First-principles data

| Formula | Case | Theory | Remark | EB(W 4f7/2) (EF = 0, calibrated to one experimental line) [eV] | XPS chemical shift of W 4f7/2 from the substrate component [eV] |
|---|---|---|---|---|---|
| bare W(110) | surface W atom (bonded to H and 10 W; level with the adsorbate-free surface's top heavy atom; one of 2 alike) beside reacted HI (split into I (on W) and H (on W)), coverage 0.88 per nm² | PBEsol ΔSCF on r2SCAN+rVV10 geometries | its lab check passed, but had no case like this; other products may be lower | 31.21 | -0.18 |